BaCu2AgIn (space group I4mm, tetragonal)
functional: DFT (PBEsol)
formation energy from the elements: -0.08 eV atom⁻¹

TiV2 (space group P63/mmc, hexagonal)
functional: DFT (PBEsol)
formation energy from the elements: 0.06 eV atom⁻¹

Sc2O3 (space group R-3c)
functional: DFT (PBEsol)
formation energy from the elements: -3.63 eV atom⁻¹
measured: Sc2O3 (Ia-3): formation enthalpy -455.4 kcal/mol (298 K)

Ta2Si (ditantalum silicide) (space group Pnma, orthorhombic)
functional: r2SCAN+SOC
formation energy from the elements: -0.59 eV atom⁻¹
measured: Ta2Si (I4/mcm): formation enthalpy -127 kJ/mol (298 K)